Simulation summary

At the optB86b-vdW on r2SCAN geometries level, vacancy-mediated Ni diffusion in tetragonal MoSi2 (I4/mmm) (substitutional on the Mo site, paired with V_Mo) (remark: not checked against measurements; may not be converged with the cell's size) shows a solute-vacancy binding energy (positive if they attract) of 0.23 eV.